Calculated properties

3C-SiC (F-43m, cubic), Al_Si, N_defect = 1e20 cm^-3, charge state -1, free-carrier scattering omitted
functional: r2SCAN + T-matrix and Boltzmann transport
remark: this method missed its lab check on dopants that give free carriers; the defect's scattering is probably a little low
mean phonon-defect scattering rate (2 THz): 0.011 ns⁻¹
mean phonon-defect scattering rate (3 THz): 0.051 ns⁻¹
mean phonon-defect scattering rate (4 THz): 0.18 ns⁻¹
mean phonon-defect scattering rate (6 THz): 1.6 ns⁻¹
mean phonon-defect scattering rate (8 THz): 13 ns⁻¹
mean phonon-defect scattering rate (12 THz): 18 ns⁻¹